{"formula": "magnesium rhodium silicide MgRh₆Si₄", "sg": "P6̄m2", "xc": "r2SCAN", "calculated band-gap energy [eV]": 0.00}
{"formula": "lithium manganese oxide LiMn₃O₆", "sg": "Cm", "xc": "r2SCAN+U", "density ρ [g/cm³]": 4.61, "energy above the convex hull of competing phases [meV per atom]": 12}
{"formula": "intermetallic TiMnCuBe₃", "sg": "R3m", "xc": "r2SCAN", "enthalpy of formation [eV/atom]": -0.24}
{"formula": "NaPaF6", "sg": "Fm-3m", "xc": "r2SCAN", "density ρ [g/cm³]": 3.65, "crystal binding energy relative to isolated atoms [eV/atom]": 5.40}